DFT results

## Co-Cu compound CoCu4 (space group C2/m, monoclinic), (100) face, 11.0 Å thick
WC results
electron work function: 4.71 eV

## Lu-Pd-In compound Lu2Pd2In (space group P4/mbm, tetragonal), (100) face, 3.8 Å thick
PBEsol results
electron work function: 3.35 eV

## palladium niobium sulfide (PdNb2S6) (space group C2/m, monoclinic), ultrathin sheet, 1L
LDA results
electron work function: 5.73 eV

## CoMn (space group Pm-3m), (110) surface, 4.0 Å film
PBEsol results
electron work function: 4.76 eV

## cubic NiP2 (space group Pa-3), (001) surface, 10.8 Å film
r2SCAN results
electron work function: 4.87 eV

## Ti3CN2 (space group P-3m1), (10-10) surface, 5.2 Å film
PBE results
electron work function: 3.80 eV

## La-Cu-Al compound LaCuAl3 (space group I4mm, tetragonal), (100) face, 8.6 Å thick
PBE results
electron work function: 3.89 eV

## Os-Rh-Al compound OsRhAl2 (space group Fm-3m, cubic), (110) face, 12.7 Å thick
PBEsol results
electron work function: 4.95 eV